{"compound": "MnMoN2", "space_group": "Pbcm", "method": "r2SCAN meta-GGA", "calculated least direct gap [eV]": 0.66}